Computed values

MoRh<sub>4</sub> in C2/m, tungsten on the molybdenum site, 1 in every 6 substituted | DFT-PBEsol | near-Fermi-level density of states (DOS, window half-width ≈ 0.4 eV): 1.112 states/eV per atom
Y<sub>5</sub>CS<sub>5</sub>(100) slab in C2/m, 11.5 Å thick film | DFT-HSE06 | WF: 3.14 eV
FePt<sub>2</sub>(001) slab in I4/mmm, 22.6 Å thick film | DFT-r2SCAN | magnetization M: 1.33 μ_B/atom
Ru<sub>6</sub>RhAl<sub>7</sub> in P4/mmm | BEEF-vdW (remark: doubtful: it includes the strain energy of another functional's geometry) | enthalpy of formation: -0.73 eV per atom
MgLaCu(10-10) slab in P-62m, 13.2 Å thick film | DFT-PBEsol | surface energy σ: 1.12 J/m2
Co<sub>4</sub>ZnGa<sub>3</sub> in P4/mmm, neutral gallium on the cobalt site (next to 4 Ga and 4 Zn), 32-atom supercell | DFT-PBEsol (remark: doubtful) | net spin magnetic moment per cell: 0.998 Bohr magnetons
NdTiGe in P4/nmm | PBEsol+DMFT (remark: 4f levels left out) | calculated energy band gap: 0.00 eV
YPtZnAl<sub>2</sub> in I4mm | DFT-r2SCAN | near-Fermi-level density of states (DOS, window half-width ≈ 0.4 eV): 0.463 states/eV per atom
ScAu<sub>3</sub>(100) slab in Pmmn, 4.8 Å thick film | DFT-HSE06 (remark: doubtful) | WF: 4.34 eV
Sc<sub>3</sub>Au<sub>2</sub>Cu in P4/mmm | DFT-r2SCAN | lattice parameter along the a axis: 3.338 Å | unit-cell edge length c: 10.01 Å | density: 8.823 g/cm³ | ⟨d<sub>NN</sub>⟩: 2.876 Å | shortest interatomic distance d<sub>min</sub>: 2.837 Å
TaIrO<sub>4</sub>(001) slab in C2/m, 12.7 Å thick film | HISS+SOC | calculated energy band gap: 2.85 eV
Hf3MnIr2 in P4/mmm, neutral Mn vacancy, 24-atom cell, from the pure elements | DFT-r2SCAN | E<sub>f</sub>: 1.15 eV
Zr<sub>3</sub>RuRh<sub>2</sub> in P4/mmm, neutral rhodium on the ruthenium site, 24-atom cell, μ<sub>i</sub> = μ<sub>i</sub>(pure element) | DFT-PBEsol | E<sub>f</sub>: -0.18 eV
Mg2VBr6 in C2/m, sheet, 1 layer | rev-vdW-DF2 (remark: doubtful: differences from other cells or methods may come from unequal k-meshes, smearings or other settings) | electron band mass: 1.72 m0
In<sub>4</sub>GaAl<sub>2</sub>As<sub>7</sub> in Cm, silicon on the arsenic site (site 3 of 7), 1 in every 21 substituted | DFT-PBEsol | energy of substitution: 1.57 eV
In4Al3N7 in I-4m2 | DFT-r2SCAN | enthalpy of formation: -0.67 eV per atom
ScRhPtSn in I-4m2, (100) surface, 6.3 Å film | DFT-PBEsol | near-Fermi-level density of states (DOS, window half-width ≈ 0.2 eV): 0.621 states/eV per atom
Ge5Si in P21, (100) surface, 11.8 Å film, hydrogen-capped | DFT-HSE06 | calculated E<sub>g</sub>^dir: 1.519 eV | excess energy per unit surface area vs. the bulk and free H<sub>2</sub> molecules: 0.250 J/m2
Hf2Si in I4/mcm, (100) surface, 6.5 Å film | DFT (LDA) (remark: doubtful: it includes the strain energy of another functional's geometry) | surface energy σ: 3.01 J/m2
InAl<sub>4</sub>AsSb<sub>4</sub> in R3m, tin on the indium site, 1 in every 4 substituted | DFT-HSE06 | calculated width of the largest electronic gap close to E<sub>F</sub>: 0.682 eV | calculated energy separation between the highest filled and lowest empty states: 0.000 eV
Fr3LuF6 in I4/m, neutral Fr vacancy (8-fold site), 30-atom cell | r²SCANh | calculated width of the largest electronic gap close to E<sub>F</sub>: 6.745 eV | calculated energy separation between the highest filled and lowest empty states: 0.000 eV | net spin magnetic moment per cell: 1 Bohr magnetons | max. atomic spin moment m<sub>s</sub>: 0.139 Bohr magnetons
BaAg<sub>2</sub>Sn<sub>2</sub> in I4/mmm, lanthanum on the barium site, 1 in every 5 substituted | DFT-r2SCAN | energy of substitution: -0.07 eV
Hf<sub>2</sub>RuAu<sub>6</sub>(001) slab in C2/m, 6.2 Å thick film | r²SCAN+SOC (remark: doubtful: it includes the strain energy of another functional's geometry) | surface energy σ: 1.63 J/m2
β-TaNO in P21/c, Cr substituting for Ta, 1 in 8 | r²SCAN+rVV10 (remark: doubtful: it includes the strain energy of another functional's geometry) | energy of substitution: 4.89 eV